Crystal & Symmetry & Case & Method & τ_4ph⁻¹/τ_tot⁻¹ for heat-carrying modes (r2SCAN-BTE, T = 300 K) [%] & Phonon MFP at 50% of cumulative κ_L at room temperature from the Boltzmann transport equation with r2SCAN [nm] \\
\hline
Pt5Si4 & P21/m & temperature: 300 & DFT (r2SCAN) & 10.3 & 19.5 \\